Simulation summary

Q: What does DD-RSH-CAM give for Cr on Zr's site in HfZrO4 (space group P-1) (an ordered alloy)?
A: The distance from the Cr atom to its nearest neighbour, O (charge -1) is 1.92 Å, the displacement of the Cr atom from the lattice site (charge -1) is 0.26 Å, the distance from the Cr atom to its nearest neighbour, O (charge -2) is 1.99 Å and the displacement of the Cr atom from the lattice site (charge -2) is 0.48 Å.

Task: estimate the r²SCAN+rVV10 result for a free-standing (111) film of 5 cation layers cut from polar orthorhombic (Pca21) HfO2 (polar axis c, with 3 NH3 taken up on each face per 45 Å² cell) (remark: not checked against measurements; sensitive to the arrangement of H; the k-mesh can miss a band edge).
Answer: ionisation energy (polarization's positive face) 2.80 eV and ionisation energy (polarization's negative face) 4.40 eV

Q: What does r2SCAN give for an O atom (bonded to 3 In and 1 Zn; 3.33 Å from the defect) at an O vacancy holding one H (charge -1; as H on metal; the missing O was bonded to 2 In and 1 Ga; nearest metals In at 1.7 Å, In at 1.8 Å, In at 2.1 Å, In at 3.0 Å and In at 3.6 Å) in amorphous In-Ga-Zn oxide (In:Ga:Zn = 4:1:1) (remark: not checked against measurements; a learned potential made the glass; it may ionize in a larger cell; metals trap two of the electrons, and in HSE06 such forms are almost never as stable as charge +1; without the cell's charged background, about 0.2 eV higher per unit of positive charge; with the core hole its sign may differ)?
A: The initial-state O 1s binding-energy shift (relative to its element's mean in the defect-free film) is -0.15 eV and the initial-state O 1s binding-energy shift (relative to the same atom without the defect) is -0.06 eV.

Q: What does rev-vdW-DF2 give for C substituting for one Rh atom in the first layer of the Rh(111) surface (C relaxes off the site) (remark: this method missed its lab check on pure metals; metastable, as the impurity lies lower away from the site)?
A: The substitution energy (C taken from gaseous CH4 minus 2 H2, Rh returned to solid Rh) is 2.71 eV and the segregation energy (from the like site 4.3 Å deep, negative if this site is favored) is -0.96 eV.

Q: What does r²SCAN-D4//PBE0-D3(BJ) give for the gas-phase reaction Pt(MeCp)Me3 + H2 → Pt(MeCp)HMe2 + CH4 (remark: not checked against measurements; oxidative addition wasn't searched)?
A: The activation enthalpy at 298 K (one step, from separated reactants) is 151.9 kJ/mol.

Task: estimate the optB88-vdW//r²SCAN+rVV10 result for the reaction Ru(EtCp)(dmpd) → Ru(dmpd)* + EtCp* (Ru(EtCp)(dmpd) = (2,4-dimethylpentadienyl)(ethylcyclopentadienyl)ruthenium) on bare TiN(100) slab (1.16 nm² cell) (remark: r2SCAN+rVV10 missed its lab check on barriers; a higher saddle may lie on the way; a lower path may exist; crowded by its periodic images).
Answer: activation barrier (from the adsorbed state) 1.38 eV and transition-state energy (relative to the separated reactants) 0.19 eV

Q: What does r²SCAN-D4//ωB97X-D3(BJ) give for gas-phase H⁺ formation via e⁻ + CH3CF=CH2 → H⁺ + CH2CFCH2 + 2e⁻ (parent molecule: 2-fluoropropene)?
A: The thermochemical threshold energy at 0 K is 17.13 eV.

Q: What does HSE06 (partly with r²SCAN force constants) + T-matrix and Boltzmann transport give for Er on Si's site in 4H-SiC (space group P63mc) (4H polytype, quasi-cubic (k) Si site, charge -1, no free-carrier scattering, averaged over directions) (remark: the same calculation in r2SCAN missed its lab check on dopants that give free carriers; the defect's scattering is probably a little low; rough, as it's largely extrapolated to long waves; from a small supercell, whose images affect the defect strongly)?
A: The lattice thermal conductivity at 300 K (1e21 defects/cm³) is 37.6 W/(m K).

Q: What does LAK on r²SCAN geometries give for a Zn atom (bonded to 3 O; to 4 O without the defect; 2.54 Å from the defect) at interstitial H (charge -1; as a hydroxyl; nearest metals Zn at 2.5 Å, Zn at 2.6 Å, Ga at 2.7 Å, Zn at 2.8 Å and Ga at 3.2 Å) in amorphous InGaZnO4 (cooled at 3 K/ps) (remark: such values missed their lab check; a learned potential made the glass; metals trap two of the electrons, and in HSE06 such forms are almost never as stable as charge +1; includes a lasting rearrangement of the glass)?
A: The quadrupole coupling C_Q of ⁶⁷Zn is 15.3 MHz.

Task: estimate the r2SCAN result for the Rh vacancy on the Rh/Si-terminated (010) surface of MnP-type RhSi (ideal cut) (remark: not checked against measurements).
Answer: Vineyard attempt frequency (along [100]) 380 THz and magnitude of the saddle's imaginary frequency (along [100]) 3.0 THz

Task: estimate the r²SCAN on HSE06 geometries result for a vacancy of Ge next to a vacancy of Ge in diamond-cubic Ge (space group Fd-3m) (at the measured lattice, charge -3, spin 1/2, about C1 symmetry, nucleus: Ge with 3 Ge at 2.50 to 2.52 Å, 5.36 Å from the atom with the most spin) (remark: probably depends on the cell's size; sensitive to the k-mesh).
Answer: net spin on the atom (in its Voronoi cell) 0.038 electrons

Q: What does LAK on r²SCAN geometries give for a Ga atom (bonded to 6 O at 1.87 to 2.24 Å) in amorphous In-Ga-Zn oxide (In:Ga:Zn = 2:1:1) (defect-free, quenched sample 1) (remark: such values missed their lab check; a learned potential made the glass)?
A: The quadrupole coupling C_Q of ⁷¹Ga is 8.1 MHz.

Q: What does ωB97X-D3(BJ) give for gaseous SnH2(AsH3)⁻ (doublet, anion of: (arsine)dihydridotin)?
A: The Sn-H distance (center to ligand) is 1.792 Å, the Sn-As distance is 3.326 Å, the smallest As-Sn-H angle is 85 degrees, the largest As-Sn-H angle is 96 degrees and the H-Sn-H angle is 92 degrees.

Q: What does ωB97M-V//ωB97X-D3(BJ) give for the gas-phase dissociative electron attachment e⁻ + styrene → Ph + C2H3⁻ (remark: not checked against measurements)?
A: The thermochemical threshold energy at 0 K is 4.24 eV.

Q: What does scalar-relativistic r²SCAN give for an isolated pair of neutral Mo and In atoms (lowest electronic state found, relative to the separate atoms) (remark: not checked against measurements)?
A: The interaction energy (0.35 Å apart) is 8202.4 eV, the interaction energy (0.4 Å apart) is 5624.4 eV, the interaction energy (0.45 Å apart) is 4011.3 eV, the interaction energy (0.5 Å apart) is 2965.7 eV, the interaction energy (0.6 Å apart) is 1706.1 eV and the interaction energy (0.7 Å apart) is 998.3 eV.

Task: estimate the RPBE on rescaled r²SCAN geometries result for cleavage on the (210) plane of Cu (space group Fm-3m, No. 225) (cut between atomic planes 0.80 Å apart) (remark: not checked against measurements).
Answer: relaxed work of separation (both faces together, in the 1×1 cell) 2.74 J/m², rigid work of separation (both faces together, unrelaxed) 2.84 J/m² and peak traction (in rigid separation, estimated at r2SCAN's peak opening) 17.7 GPa

Q: What does optB86b-vdW on r²SCAN geometries give for substitutional Al on the vanadium site (Al_{V}) in V2N (space group P-31m, No. 162) (rich limits set by the pure elements or spontaneous vacancies, ignoring other compounds) (remark: not checked against measurements)?
A: The solution energy (V-rich, Al from bulk Al) is 1.25 eV and the solution energy (N-rich, Al from bulk Al) is -0.39 eV.

Q: What does r²SCAN+rVV10 give for a substrate-free ZrO2 film 8 cation layers thick, cut parallel to the (-101) plane of the monoclinic P21/c crystal (with 5 H2O taken up on each face per 35 Å² cell) (remark: not checked against measurements)?
A: The effective coordination number in cation layer 1 (counted from the surface, mean of both faces) is 6.5, the effective coordination number in cation layer 2 (counted from the surface, mean of both faces) is 6.8, the effective coordination number in cation layer 3 (counted from the surface, mean of both faces) is 6.7 and the effective coordination number in cation layer 4 (counted from the surface, mean of both faces) is 6.7.

Q: What does LDA give for polar orthorhombic (Pca21) HfO2 with Te on 12.5% of the cation sites (stress-free, one quasi-random Hf28Te4O64 cell, uniform polarization reversal with oxygen crossing the cation planes, through Pbcm) (remark: the same calculation in r2SCAN+rVV10 missed its lab check; real films switch at far lower fields)?
A: The intrinsic coercive field from the path's steepest slope (forward) is 20.4 MV/cm and the intrinsic coercive field from the path's steepest slope (backward) is 20.5 MV/cm.

Task: estimate the ωB97M-V/SMD//B3LYP-D4 result for the second transition state in the aqueous cleavage of the Ta-N bond of TaO(OH)2-NHTaO(OH)2 (a cluster model of the oxidised surface of a nitride of Ta) by HF (3 further explicit waters, etchant at 1 mol/L, a path on which the metal first binds the new group; at this point: Ta-N breaks).
Answer: Ta-N Wiberg bond order (bond to the leaving group) 0.04, intrinsic atomic orbital charge on the central Ta 2.06 e and intrinsic atomic orbital charge on the leaving N -0.94 e

Task: estimate the r²SCAN+rVV10 result for antipolar orthorhombic (Pbca) ZrO2 with Y on 6.25% of the cation sites, compensating vacancies on 1.56% of the O sites and uncompensated vacancies on 1.56% of the O sites (stress-free, one quasi-random Zr30Y2O62 cell) (remark: not checked against measurements).
Answer: shortest edge of the pseudocubic cell 5.047 Å, middle edge of the pseudocubic cell 5.103 Å and longest edge of the pseudocubic cell 5.267 Å

Q: What does rev-vdW-DF2 give for GaCl3 adsorbed on bare Mo(110) (coverage 0.89 per nm², reacted: split into Ga (on Mo) and 3 × Cl (on Mo), 3 Ga-Cl bonds opened)?
A: The shortest bond from adsorbate Ga to surface Mo is 2.54 Å.

Q: What does r²SCAN+rVV10 give for the reaction Ge-O + H2O → Ge-OH + H-O of one molecule with one Ge-O bond in amorphous GeO2 (mean over 3 typical bonds) (remark: this method missed its lab check on reaction energies; a learned potential made the glass; at some sites the attacked bond doesn't fully break)?
A: The reaction energy (from the free gas and the empty glass, negative if favourable) is 0.04 eV.

Task: estimate the r²SCAN+rVV10 result for AlN in the flat-layer P6_3/mmc-type hexagonal structure (planarity imposed), with Ca on 12.5% and Zr on 12.5% of cation sites (stress-free, one quasi-random Al36Ca6Zr6N48 cell).
Answer: effective coordination number of Al 4.3, mean bond length of Al 1.962 Å, effective coordination number of Zr 4.7, mean bond length of Zr 2.109 Å, effective coordination number of Ca 4.8 and mean bond length of Ca 2.254 Å